Calculated properties

DD-RSH-CAM with spin-orbit coupling predicts that NbSbO5 (C2/c) has an offset of the lowest direct gap above the band gap calculated with DD-RSH-CAM of 0.39 eV.
DD-RSH-CAM with spin-orbit coupling predicts that tetragonal Cd2GeSe4 (I-42m, #121) has an offset of the lowest direct gap above the band gap calculated with DD-RSH-CAM of 0.00 eV.
DD-RSH-CAM with spin-orbit coupling predicts that tetragonal Si3As4 (I-42m, #121) has an offset of the lowest direct gap above the band gap calculated with DD-RSH-CAM of 0.51 eV.
DD-RSH-CAM with spin-orbit coupling gives Zn2SiTe4 (I-42m) an offset of the lowest direct gap above the band gap calculated with DD-RSH-CAM of 0.57 eV.
DD-RSH-CAM with spin-orbit coupling gives tetragonal Sr2BeSi2O7 (P-42_1m, #113) an offset of the lowest direct gap above the band gap calculated with DD-RSH-CAM of 0.20 eV.
DD-RSH-CAM gives B1 magnesium monosulfide an offset of the lowest direct gap above the band gap calculated with DD-RSH-CAM of 0.97 eV.
DD-RSH-CAM predicts that monoclinic Ca2NdTaO6 (P2_1, #4) (remark: 4f levels left out) has an offset of the lowest direct gap above the band gap calculated with DD-RSH-CAM of 0.02 eV.
DD-RSH-CAM gives rhombohedral Al3O3N (R-3m, #166) an offset of the lowest direct gap above the band gap calculated with DD-RSH-CAM of 0.00 eV.
DD-RSH-CAM with spin-orbit coupling gives monoclinic YTiNbO6 (P2_1/c, #14) an offset of the lowest direct gap above the band gap calculated with DD-RSH-CAM of 0.01 eV.
DD-RSH-CAM with spin-orbit coupling predicts that Ag2Al2SeS3 (C2) has an offset of the lowest direct gap above the band gap calculated with DD-RSH-CAM of 0.04 eV.
DD-RSH-CAM with spin-orbit coupling gives 2H delafossite copper(I) aluminate an offset of the lowest direct gap above the band gap calculated with DD-RSH-CAM of 0.84 eV.
DD-RSH-CAM with spin-orbit coupling predicts that tetragonal digallium pentatelluride (I4/m, #87) has an offset of the lowest direct gap above the band gap calculated with DD-RSH-CAM of 0.04 eV.
DD-RSH-CAM with spin-orbit coupling predicts that perovskite cadmium hafnate has an offset of the lowest direct gap above the band gap calculated with DD-RSH-CAM of 0.00 eV.
DD-RSH-CAM with spin-orbit coupling predicts that chalcopyrite CdSiSb2 has an offset of the lowest direct gap above the band gap calculated with DD-RSH-CAM of 0.00 eV.
DD-RSH-CAM with spin-orbit coupling predicts that ZrCuSiAs-type LaZnAsO has an offset of the lowest direct gap above the band gap calculated with DD-RSH-CAM of 0.00 eV.
DD-RSH-CAM with spin-orbit coupling gives monoclinic ScSbS3 (P2_1/m, #11) an offset of the lowest direct gap above the band gap calculated with DD-RSH-CAM of 0.42 eV.
DD-RSH-CAM gives gamma-tricalcium orthophosphate an offset of the lowest direct gap above the band gap calculated with DD-RSH-CAM of 0.00 eV.
DD-RSH-CAM with spin-orbit coupling gives wurtzite-stannite Ag2ZnGeS4 an offset of the lowest direct gap above the band gap calculated with DD-RSH-CAM of 0.00 eV.
DD-RSH-CAM with spin-orbit coupling predicts that trigonal Ra5Ta4O15 (P-3m1, #164) has an offset of the lowest direct gap above the band gap calculated with DD-RSH-CAM of 0.01 eV.
DD-RSH-CAM with spin-orbit coupling predicts that orthorhombic Mg2CdSeS2 (Cmc2_1, #36) has an offset of the lowest direct gap above the band gap calculated with DD-RSH-CAM of 0.00 eV.
DD-RSH-CAM with spin-orbit coupling gives triclinic Na6Hf2O7 (P-1, #2) an offset of the lowest direct gap above the band gap calculated with DD-RSH-CAM of 0.02 eV.
DD-RSH-CAM with spin-orbit coupling gives tetragonal calcium yttrium aluminate (I4mm, #107) an offset of the lowest direct gap above the band gap calculated with DD-RSH-CAM of 0.59 eV.
DD-RSH-CAM with spin-orbit coupling predicts that rhombohedral Sc3GaO6 (R-3, #148) has an offset of the lowest direct gap above the band gap calculated with DD-RSH-CAM of 0.09 eV.
DD-RSH-CAM with spin-orbit coupling predicts that palmierite-type Ba3Nb2O8 has an offset of the lowest direct gap above the band gap calculated with DD-RSH-CAM of 0.06 eV.
DD-RSH-CAM gives hexagonal Al5C3N (P6_3/mmc, #194) an offset of the lowest direct gap above the band gap calculated with DD-RSH-CAM of 0.77 eV.
DD-RSH-CAM with spin-orbit coupling gives tetragonal Cu2MgGeSe4 (I-42m, #121) an offset of the lowest direct gap above the band gap calculated with DD-RSH-CAM of 0.00 eV.
DD-RSH-CAM with spin-orbit coupling predicts that In2AlP3 (I-4m2) has an offset of the lowest direct gap above the band gap calculated with DD-RSH-CAM of 0.00 eV.
DD-RSH-CAM with spin-orbit coupling gives hexagonal rubidium tetrafluoroaluminate (P-62m, #189) an offset of the lowest direct gap above the band gap calculated with DD-RSH-CAM of 0.02 eV.
DD-RSH-CAM with spin-orbit coupling gives orthorhombic MgInBr3 (Pnma, #62) an offset of the lowest direct gap above the band gap calculated with DD-RSH-CAM of 0.37 eV.
DD-RSH-CAM with spin-orbit coupling gives cubic Cu4HfTe4 (P-43m, #215) an offset of the lowest direct gap above the band gap calculated with DD-RSH-CAM of 0.33 eV.
DD-RSH-CAM predicts that TiV2O7 (Pa-3) has an offset of the lowest direct gap above the band gap calculated with DD-RSH-CAM of 0.01 eV.
DD-RSH-CAM with spin-orbit coupling predicts that rocksalt rubidium iodide (Fm-3m, #225) has an offset of the lowest direct gap above the band gap calculated with DD-RSH-CAM of 0.00 eV.